First-principles data

Task: estimate the r²SCAN with HSE06's shift result for a-Sn<sub>0.51</sub>Si<sub>0.26</sub>Zn<sub>0.12</sub>Ga<sub>0.11</sub>O<sub>x</sub> (remark: a learned potential made the glass).
Answer: calculated Tauc gap 2.99 eV and refractive index at 633 nm 1.888

Task: estimate the r²SCAN+rVV10 result for amorphous As5Se86Te9 (remark: a learned potential made the glass).
Answer: density 4.374 g/cm³, Young's modulus 12.6 GPa, mean coordination 2.09, mean bond length 2.416 Å and formation energy 0.0846 eV/atom

Task: estimate the r²SCAN+rVV10 result for a-In<sub>0.58</sub>Si<sub>0.23</sub>Sn<sub>0.13</sub>Ga<sub>0.06</sub>O<sub>x</sub> (remark: a learned potential made the glass).
Answer: density 5.743 g/cm³, Young's modulus 99.3 GPa, mean coordination of the cations 5.28, mean bond length 2.043 Å and formation energy -2.08 eV/atom

Q: What does HSE06 give for amorphous Sb24Ga12As11.5Se52.5 (remark: a learned potential made the glass)?
A: The calculated gap without tail states is 1.95 eV.

Task: estimate the r²SCAN+rVV10 result for amorphous In71Ga29 oxide (remark: a learned potential made the glass).
Answer: density 6.399 g/cm³, Young's modulus 111 GPa, mean coordination of the cations 5.28, mean bond length 2.093 Å and formation energy -1.85 eV/atom

Task: estimate the r2SCAN result for amorphous Hf84Zn16 oxide (remark: a learned potential made the glass).
Answer: static dielectric constant 18.8

Q: What does r²SCAN+rVV10 give for a-Ge–Si–Sb–Te (11 at.% Ge, 6 at.% Si, 17 at.% Sb and 66 at.% Te) (remark: a learned potential made the glass)?
A: The density is 5.447 g/cm³, the Young's modulus is 20.6 GPa, the mean coordination is 2.70, the mean bond length is 2.758 Å and the formation energy is 0.0232 eV/atom.

Task: estimate the r²SCAN+rVV10 result for a-Si–Sb–Te–Se (20 at.% Si, 28 at.% Sb, 30 at.% Te and 22 at.% Se) (remark: a learned potential made the glass).
Answer: density 4.755 g/cm³, Young's modulus 18.9 GPa, mean coordination 2.73, mean bond length 2.611 Å and formation energy -0.0879 eV/atom

Task: estimate the r2SCAN result for a-In<sub>0.4</sub>Sn<sub>0.26</sub>Mg<sub>0.24</sub>Ga<sub>0.1</sub>O<sub>x</sub> (remark: a learned potential made the glass).
Answer: static dielectric constant 13.9

Task: estimate the r2SCAN result for a-Si<sub>0.56</sub>Al<sub>0.23</sub>Mg<sub>0.21</sub>O<sub>x</sub> (remark: a learned potential made the glass).
Answer: static dielectric constant 5.76

Task: estimate the r²SCAN+rVV10 result for amorphous Hf79Al12Zr9 oxynitride with 21% N (remark: a learned potential made the glass).
Answer: density 8.801 g/cm³, Young's modulus 157 GPa, mean coordination of the cations 5.97, mean bond length 2.093 Å and formation energy -3.20 eV/atom

Task: estimate the r²SCAN with HSE06's shift result for amorphous Si73Ca16Al11 oxide (remark: a learned potential made the glass).
Answer: calculated Tauc gap 6.93 eV and refractive index at 633 nm 1.514

Q: What does r2SCAN give for a-Sn<sub>0.63</sub>Al<sub>0.27</sub>In<sub>0.1</sub>O<sub>x</sub> (remark: a learned potential made the glass)?
A: The static dielectric constant is 12.9.

Q: What does r²SCAN with HSE06's shift give for amorphous Hf60Ti21Si10Ta9 oxide (remark: a learned potential made the glass)?
A: The calculated Tauc gap is 4.31 eV and the refractive index at 633 nm is 2.099.

Q: What does r²SCAN with HSE06's shift give for a-Ge–As–Te–Se (6 at.% Ge, 10 at.% As, 76 at.% Te and 8 at.% Se) (remark: a learned potential made the glass)?
A: The refractive index at 1550 nm is 4.507.

Task: estimate the r²SCAN+rVV10 result for a-Ta<sub>0.31</sub>Zr<sub>0.27</sub>La<sub>0.24</sub>Si<sub>0.18</sub>O<sub>x</sub> (remark: a learned potential made the glass).
Answer: density 5.965 g/cm³, Young's modulus 92.0 GPa, mean coordination of the cations 5.99, mean bond length 2.137 Å and formation energy -3.37 eV/atom

Task: estimate the r²SCAN+rVV10 result for amorphous Si81Ca19 oxynitride with 38% N (remark: a learned potential made the glass).
Answer: density 2.714 g/cm³, Young's modulus 102 GPa, mean coordination of the cations 4.38, mean bond length 1.881 Å and formation energy -2.26 eV/atom

Task: estimate the r2SCAN result for a-In<sub>0.62</sub>Zn<sub>0.21</sub>W<sub>0.17</sub>O<sub>x</sub> (remark: a learned potential made the glass).
Answer: static dielectric constant 15.8

Task: estimate the r2SCAN result for a-Si–Te (38 at.% Si and 62 at.% Te) (remark: a learned potential made the glass).
Answer: static dielectric constant 10.5

Task: estimate the r2SCAN result for a-Si<sub>0.64</sub>Al<sub>0.36</sub>O<sub>x</sub> (remark: a learned potential made the glass).
Answer: static dielectric constant 4.95

Task: estimate the r²SCAN with HSE06's shift result for amorphous Si33Ge26Se41 (remark: a learned potential made the glass).
Answer: refractive index at 1550 nm 3.104

Task: estimate the r²SCAN with HSE06's shift result for amorphous Sb35Ge8Se57 (remark: a learned potential made the glass).
Answer: refractive index at 1550 nm 3.347

Task: estimate the r2SCAN result for a-AlHfO<sub>x</sub> (Al:Hf = 90:10) (remark: a learned potential made the glass).
Answer: static dielectric constant 9.38

Q: What does r²SCAN+rVV10 give for a-Sn<sub>0.71</sub>W<sub>0.16</sub>Zn<sub>0.13</sub>O<sub>x</sub> (remark: a learned potential made the glass)?
A: The density is 6.573 g/cm³, the Young's modulus is 107 GPa, the mean coordination of the cations is 5.60, the mean bond length is 2.026 Å and the formation energy is -1.82 eV/atom.

Q: What does r²SCAN+rVV10 give for a-B<sub>0.565</sub>C<sub>0.435</sub>:H (15 at.% H, density 2.484 g/cm³) (remark: a learned potential made the glass)?
A: The Young's modulus is 358 GPa, the mean coordination is 4.61, the mean bond length is 1.656 Å, the formation energy is 0.321 eV/atom and the pressure is 11 GPa.

Task: estimate the r²SCAN with HSE06's shift result for a-Si-Zr-Al-Ca-O-N (cation ratio Si:Zr:Al:Ca = 67:17:9:7, N/(N+O) = 0.28) (remark: a learned potential made the glass).
Answer: calculated Tauc gap 4.58 eV and refractive index at 633 nm 1.815

Task: estimate the r2SCAN result for a-Si-O-N (N/(N+O) = 0.11) (remark: a learned potential made the glass).
Answer: static dielectric constant 4.29

Q: What does r²SCAN with HSE06's shift give for a-SiAlZrO<sub>x</sub> (Si:Al:Zr = 76:17:7) (remark: a learned potential made the glass)?
A: The calculated Tauc gap is 5.95 eV and the refractive index at 633 nm is 1.522.

Task: estimate the r²SCAN with HSE06's shift result for amorphous zinc indium tin oxide (Zn<sub>0.63</sub>In<sub>0.26</sub>Sn<sub>0.11</sub>O<sub>1.24</sub>) (remark: a learned potential made the glass).
Answer: refractive index at 633 nm 2.135

Q: What does r2SCAN give for a-Zn<sub>0.49</sub>Si<sub>0.29</sub>Sn<sub>0.22</sub>O<sub>x</sub> (remark: a learned potential made the glass)?
A: The static dielectric constant is 9.84.

Q: What does r2SCAN give for a-La<sub>0.31</sub>Si<sub>0.3</sub>Hf<sub>0.21</sub>Y<sub>0.18</sub>O<sub>x</sub> (remark: a learned potential made the glass)?
A: The static dielectric constant is 17.0.

Q: What does r2SCAN give for amorphous Ge16In12Se72 (remark: a learned potential made the glass)?
A: The static dielectric constant is 12.1.